Computed values

- Si6SnGe5 (P31m): DFT-PBE volume 23.0 Å³/atom
- Cd5S3Se2 (#160): Stillinger-Weber (force field) volume 25.9 Å³/atom
- Ga2NAs (#8): PET-MAD-S 1.6 (machine-learned potential) volume 16.7 Å³/atom
- Ti2GeO6 (#5): DFT-PBEsol volume 17.0 Å³/atom